Calculated properties

LDA gives a Fe_In center (6-fold site) in In3Pt2 (P-3m1) (dopant: Fe, 16.7%) a density of states within about 0.4 eV of the Fermi level of 0.563 states/eV per atom, a spin polarisation near the Fermi level of -47.09 %, a net spin moment of the cell of 3.429 μB and a largest spin moment on one atom of 3.020 μB. r2SCAN predicts that the (110) surface of Ti5Ru4Al (P4/mmm) (8.7 Å film) has a work function of 4.62 eV. PET-OMAD-S+D3(BJ) (machine-learned potential) gives Se substituting for S (next to 4 Zn) in MgZn5S3Te3 (P3m1) (1 in 9) a substitution energy of 0.31 eV. LDA predicts that a Ru_Si center in 1T-SiTe2 (on 1 of 9 sublattice sites) (remark: doubtful: it includes the strain energy of another functional's geometry) has a substitution energy of -0.64 eV. PBEsol gives a neutral Ni_Mn center in Ni3Fe5Mn2 (P2/m) (vs. pure elements, 40 atoms/cell) (remark: doubtful) a defect formation energy of -0.09 eV. r2SCAN+SOC gives Sn3Si7 (Imm2) a density of states within about 0.4 eV of the Fermi level of 0.084 states/eV per atom. PBEsol gives InCdZnCuS4 (I-4) a density of 4.728 g/cm³, a mean distance to the nearest neighbour of 2.347 Å, a lattice constant a of 5.549 Å, a lattice constant c of 11.05 Å, a mean distance from Cd to its 4 nearest neighbours of 2.514 Å and a mean distance from Zn to its 4 nearest neighbours of 2.328 Å. r2SCAN predicts that Ir2TaMg (P4/mmm) has a lattice constant a of 3.016 Å, a lattice constant c of 6.875 Å, a density of 15.66 g/cm³, a mean distance to the nearest neighbour of 2.728 Å and a shortest distance between two atoms of 2.717 Å. PBEsol predicts that a N_O center (site 3 of 3) in Lu2Ge2O7 (C2/m) (on 1 of 21 sublattice sites) has a substitution energy of 5.03 eV. HSE06 gives the (100) surface of MnAu3 (I4/mmm) (8.0 Å film) a theoretical band gap of 0.00 eV. SevenNet-0 (machine-learned potential) predicts that a Si_Ga center (3-fold site) in SnGa5Ba5 (P-6m2) (on 1 of 20 sublattice sites) has a substitution energy of 0.27 eV. HSE06 predicts that the (11-20) face of RaAs2O6 (P-31m) (9.9 Å thick film) has a theoretical smallest direct gap of 4.851 eV.